{"formula": "pilsenite (Bi₄Te₃)", "sg": "No. 166", "case": "(112̄0) surface plane, 9.0 Å thin film", "xc": "r²SCAN", "E_vac − E_VBM [eV]": 4.2}